{"compound": "IrAl", "space_group": "Pm3̄m", "system": "glide by [001] on the (110) slip plane, under 2% compressive biaxial strain in the plane", "method": "r²SCAN", "remark": "not checked against measurements", "γ_us (normal relaxation only) [mJ/m²]": 1916, "fractional slip displacement at the energy maximum, relaxed only along the plane normal": 0.5, "theoretical shear strength from the maximum slope of the γ-surface slip path, with relaxation only perpendicular to the slip plane [GPa]": 22.07}
{"compound": "IGZO", "space_group": "R3m", "system": "Ca replacing In, in the growth that favours it most, with chemical potentials relative to the elements of -5.47 eV for Ca and -2.98 eV for In", "method": "r2SCAN with HSE06 band edges", "remark": "not checked against measurements", "formation energy in the +1 charge state with the Fermi level at the valence band maximum [eV]": 2.46, "formation energy in the -1 charge state with the Fermi level at the valence band maximum [eV]": 2.69, "formation energy with the Fermi level at midgap [eV]": 1.18}